Task: estimate the PET-OMat-S (machine-learned potential) result for MnPtNi6 [P4/mmm].
Answer: c44 116.2 GPa

Q: What does DFT-PBE give for ScNbO4 [Cmmm] (uniaxial ε_[010] = +3%, ε⊥ = 0)?
A: The mean nearest-neighbour (NN) spacing is 2.015 Å, the distance from oxygen to the closest atom in its first coordination shell is 1.976 Å and the maximum distance from O to its first-shell neighbors is 2.259 Å.